First-principles data

LuNb2Al4 (No. 139); HSE06; energy of formation -0.49 eV/atom
KAlSTe (No. 24), same cell size and shape as AgAlSTe; GGA-PBEsol; mean distance to the nearest neighbour 2.407 Å; mean distance from the K site to its 4 nearest neighbours 2.860 Å